Simulation summary

According to hybrid DFT (HSE06), BaAuP (P-6m2) (+1.5% uniaxial strain along [0001]) has a theoretical band gap of 0.00 eV.
According to DFT-PBEsol, Hf2Zr6ON (Fm-3m) (-1% uniaxial strain along [110]) has a density of states within about 0.2 eV of the Fermi level of 0.762 states/eV per atom, an energy relative to the unstrained cell of 1.225 meV/atom and a uniaxial stress, positive in tension of -2.073 GPa.
At the B3LYP level, tetragonal In3KSb2Te2 (P-4m2) shows a theoretical band gap of 1.09 eV.
According to DFT (r2SCAN), Ba2ScN4 (I4/mmm) has a density of 4.957 g/cm³, a mean distance to the nearest neighbour of 2.323 Å, a lattice constant a of 4.275 Å, a lattice constant c of 13.77 Å and a mean distance from the N site to its first shell of neighbours of 2.134 Å.
At the rVV10 level, tetragonal Bi4Br2CaO6 (I4/mmm) shows a lowest optical phonon at the zone centre (negative if imaginary) of 23.61 cm⁻¹.
According to r2SCAN-L, tetragonal platinum boride (PtB) (I4/mmm) (+3.6% shear deformation between [110] and [001]) has a density of states within about 0.2 eV of the Fermi level of 0.103 states/eV per atom.
According to TM, hexagonal intermetallic Co10CuPd (P-6m2) has a net moment of 1.42 μB per atom.
According to hybrid DFT (HSE06), tetragonal platinum nickel silicide (PtNiSi) (P4/nmm) (remark: doubtful: it includes the strain energy of another functional's geometry) has an energy of formation of -0.78 eV per atom.
At the hybrid DFT (HSE06) level, Pb2SnZnS4 (Pm) (at 4 GPa) shows a theoretical band gap of 1.32 eV.
At the DFT-PBEsol level, cubic calcium aluminum tin oxide (Ca6AlSnO2) (Fm-3m) (+1.5% biaxial strain parallel to (001)) shows a volume of 22.2 Å³ per atom.
According to MS-PBEl, tetragonal intermetallic Ir2PtNi (P4/mmm) (remark: doubtful: it includes the strain energy of another functional's geometry) has an energy of formation of 0.07 eV per atom.
According to DFT-PBEsol, tetragonal intermetallic CeLaCd3Pb3 (P-4m2) (+2.4% biaxial strain parallel to (100)) has a volume of 26.6 Å³ per atom.
According to rev-vdW-DF2, trigonal ordered GaTe0.375Se0.625 (P3m1) (+4.5% biaxial strain parallel to (0001)) has an energy relative to the unstrained cell of 27.60 meV/atom and a mean in-plane stress, positive in tension of 3.449 GPa.
According to SOGGA, cubic Al4CdIn3Ir4Rh4 (P-43m) has a density of states within about 0.4 eV of the Fermi level of 0.341 states/eV per atom.
According to hybrid DFT (HSE06), MoSiO2 (P3m1) (at 4 GPa) has a theoretical band gap of 0.00 eV.
At the hybrid DFT (HSE06) level, orthorhombic intermetallic Fe5Co6Ga (Cmmm) (+0.75% shear deformation between [001] and [010]) shows a net moment of 2.08 μB per atom.